Simulation summary

formula  space group  case  method  remark  result
rhombohedral lithium gold bromide LiAuBr<sub>2</sub>  R-3m  -  vdW-DF2  -  hole mass (harmonic mean over directions) 1.241 m_e
orthorhombic intermetallic Ru<sub>2</sub>PtCuAl<sub>2</sub>  Cmmm  (100) face, 8.3 Å thick film  mBEEF  doubtful: it includes the strain energy of another functional's geometry  surface energy 2.26 J/m2
monoclinic Sr<sub>6</sub>S<sub>5</sub>Se  C2/m  Sc<sub>Sr</sub> defect (site 1 of 2), 1 in every 24 substituted  DFT (PBEsol)  doubtful  substitution energy 1.26 eV
tetragonal intermetallic MoNi<sub>14</sub>Ga  P4/mmm  H<sub>i</sub><sup>×</sup> defect, 32 atoms per supercell  r2SCAN meta-GGA  -  density of states within about 0.4 eV of the Fermi level 0.930 states/eV per atom; spin polarisation near the Fermi level -53.81 %; net spin moment of the cell 11.43 μB; largest spin moment on one atom 0.950 μB